DFT results

formula; symmetry; case; theory; remark; result
PtNi2Cu5; #139; (100) surface plane, 7.2 Å film; DFT-HSE06; doubtful: it includes the strain energy of another functional's geometry; specific surface energy 1.69 J/m2
Ta3W2Mo; P3m1; Nb substituting for Mo, 1 in 6; MS-B86bl; -; density of states within about 0.4 eV of the Fermi energy 0.767 states/eV per atom
LaTe2S; #63; 2D sheet, 2 layers; r²SCAN+D3(BJ); -; theoretical energy band gap 0.00 eV
TiSnSe2Te2; #10; neutral native Sn interstitial, 24-atom cell; r²SCAN+D3(BJ); -; density of states within about 0.4 eV of the Fermi energy 0.356 states/eV per atom
rock-salt gallium nitride; -; Cd dopant on a Ga site, 1 in 27; DFT (LDA); doubtful: the moment doesn't fit the electron count, so bands are partly filled on this k-mesh; "total spin moment per cell 0.556 μ_B; maximum spin magnetic moment on a single atom 0.039 μ_B"
ZnIn2SnO6; R3; Bi substituting for Sn, 1 in 7; DFT-r2SCAN; -; ΔE_sub 3.00 eV
ordered Mg0.5Zn0.375Cd0.125S; #1; -; DFT-r2SCAN; -; V/N 21.8 A^3/atom
InSnBi; #156; -; DFT-HSE06; doubtful: it includes the strain energy of another functional's geometry; ΔE_f 0.11 eV/atom
La2Rh3AuGa4; #115; neutral interstitial H, 30-atom cell; DFT-PBEsol; -; density of states within about 0.4 eV of the Fermi energy 0.678 states/eV per atom
CdO; Fm-3m; Sc substituting for Cd, 1 in 16; DFT-r2SCAN; -; density of states within about 0.4 eV of the Fermi energy 0.040 states/eV per atom
NaVF4; P21/c; -; SOGGA; -; maximum spin magnetic moment on a single atom 1.865 μ_B
La2Se3 (lanthanum(III) selenide); #167; (0001) surface plane, 13.0 Å film; DFT-r2SCAN; -; specific surface energy 0.30 J/m2
ZrNi2Ge3; #139; Bi dopant on a Ge site (5-fold site), 1 in 12; DFT-PBEsol; -; ΔE_sub 1.96 eV
PdTe4; #53; -; rVV10; -; density of states within about 0.4 eV of the Fermi energy 0.549 states/eV per atom
C15 TiCo2; #227; Ce dopant on a Ti site, 1 in 8; DFT-PBEsol; -; density of states within about 0.4 eV of the Fermi energy 1.411 states/eV per atom
WGe2; I4/mmm; -; r²SCAN+SOC; -; V/N 15.1 A^3/atom
ordered PtSe0.25S0.75; #221; -; WC; -; density of states within about 0.4 eV of the Fermi energy 0.496 states/eV per atom
CrIr3; #221; (311) surface plane, 6.8 Å film; DFT-r2SCAN; -; net spin moment 0.55 μB/atom
CrIr5; #38; neutral antisite Cr on the Ir sublattice (site 1 of 5), 36-atom cell; DFT-PBEsol; -; density of states within about 0.4 eV of the Fermi energy 0.883 states/eV per atom
Mg2SiO4 (magnesium orthosilicate); #70; Ga dopant on a Si site, 1 in 4; DFT-PBEsol; -; "total spin moment per cell 1 μ_B; maximum spin magnetic moment on a single atom 0.113 μ_B"
Mg2AgInS4; Cm; -; DFT-PBEsol; -; "G_VRH 15.89 GPa; E_Hill 43.50 GPa; Poisson's ratio (Voigt–Reuss–Hill average) 0.369; longitudinal sound velocity v_l (polycrystalline) 4.620 km s⁻¹; transverse elastic wave velocity in the polycrystal 2.104 km s⁻¹; elastic Debye temperature θ_D 247.9 K"
La3Au4Sn2; #12; (010) surface plane, 7.0 Å film; DFT-r2SCAN; -; WF 3.68 eV
VMoAs4; #8; (010) surface plane, 6.5 Å film; r²SCAN+SOC; doubtful: it includes the strain energy of another functional's geometry; specific surface energy 1.46 J/m2
Li2ZnGeO4 (lithium zinc germanate); #31; neutral Li vacancy, 32-atom cell; DFT-r2SCAN; -; "mean outward relaxation of the nearest neighbours around the defect 0.135 Å; max. displacement of host atoms 0.198 Å"